Zn₆S₅Te (100) (C2, no. 5), film thickness 17.4 Å | HISS | calculated band gap: 3.30 eV
Y₃Co₂Ni (110) (P4/mmm, no. 123), film thickness 9.4 Å | WC | calculated band gap: 0.00 eV
Ba₂SiSe₄ (P2₁/m, no. 11) | revM11 | calculated band gap: 7.77 eV
Sr2TeH2 (I4/mmm), (100) surface, 8.2 Å film | optB88-vdW (remark: doubtful: it includes the strain energy of another functional's geometry) | surface energy: 0.99 J/m2